Calculated properties

1. Fe2Pd3Pt2Ni in Amm2, uniaxial strain ε = -1.5% along [010]: DFT (PBEsol) (remark: doubtful) energy relative to the unstrained cell 2.690 meV/atom
2. C8H10 in Pbca, -3% (100) biaxial strain: r2SCAN+D3(BJ) energy relative to the unstrained cell 0.679 meV/atom, mean in-plane stress, positive in tension -0.396 GPa